{"formula": "ZnBr2", "sg": "Ibam", "case": "temperature: 300", "xc": "r²SCAN+rVV10", "κ_L along the highest-κ direction at 300 K (r2SCAN, BTE) [W/m-K]": 2.38, "average lattice thermal conductivity κ_L at 300 K without isotope scattering (Boltzmann transport equation, r2SCAN) [W/m-K]": 1.08, "Γ_4ph/Γ_total of heat-carrying phonons at 300 K (r2SCAN, BTE) [%]": 29.9, "phonon mean-free-path at a normalised accumulated thermal conductivity of 0.5 at 300 K (Peierls–Boltzmann equation, r²SCAN) [nm]": 6.1}
{"formula": "zinc aluminum zirconium nitride (ZnAl2Zr7N11)", "sg": "Cm", "case": "wavelength: 555, thickness: 200", "xc": "r2SCAN meta-GGA", "minimum plasma energy over polarizations [eV]": 0.13, "ratio of the second-largest to the largest principal plasma energy": 0.95, "reflectivity at 555 nm [%]": 14, "perceptual lightness L*": 46, "redness (a*)": 6, "b* component in CIE L*a*b* color space": -11}
{"formula": "Hf3ZrC4", "sg": "R-3m", "xc": "the bands' velocities (r²SCAN, with PBEsol's spin-orbit correction)", "plasma frequency ω_p (r²SCAN, with any spin-orbit correction) [eV]": 3.35}
{"formula": "gold niobium telluride (Au3NbTe4)", "sg": "Fmm2", "xc": "r²SCAN+rVV10", "G-modulus [GPa]": 18, "Young's modulus [GPa]": 46}
{"formula": "diniobium nitride", "sg": "I4_1/amd", "case": "spin-orbit: if heavy", "xc": "r2SCAN meta-GGA", "ρ(300 K) for 8 nm × 8 nm wire (r2SCAN, SOC-corrected where applicable) [μΩ·cm]": 43.0}
{"formula": "L12 Pt3Ti", "xc": "G₀W₀@r²SCAN", "G0W0 quasiparticle lifetime of electrons 2 eV above the Fermi level [fs]": 2.4, "electron IMFP at 2 eV (G0W0) [nm]": 1.3, "electron IMFP at 5 eV (G0W0) [nm]": 1.3, "G0W0 hole lifetime at 2 eV [fs]": 10.2, "G0W0 hole inelastic mean free path at 2 eV [nm]": 4.6}
{"formula": "magnesium vanadium oxide (MgV2O3)", "sg": "P-3m1", "case": "temperature: 300", "xc": "Boltzmann equation in r²SCAN+U", "remark": "without scattering by spins", "average lattice thermal conductivity at 300 K from the Boltzmann transport equation with r2SCAN+U [W/m-K]": 30.88, "lattice thermal conductivity κ_l along the lowest-conductivity direction, calculated with r²SCAN+U at 300 K [W/m-K]": 22.4, "κ_L,max/κ_L,min (r2SCAN+U, 300 K)": 1.6}
{"formula": "PbLuMn2Te8", "sg": "P3m1", "xc": "r²SCAN+rVV10", "density [g/cm³]": 6.82, "energy relative to the most stable decomposition products [meV per atom]": 118, "atomisation energy per atom [eV/atom]": 3.38, "density of states at the Fermi level [per eV per atom]": 0.26}